First-principles data

[rVV10] Si₂HCl₅ (#14), +1.2% uniaxial strain along [001] (remark: doubtful): effective mass of electrons = 1.97 mₑ
[MACE-MPA-0 (machine-learned potential)] IrCo₄Al₂ (#160): lowest ω_opt(Γ) (< 0 if imaginary) = 55.36 cm⁻¹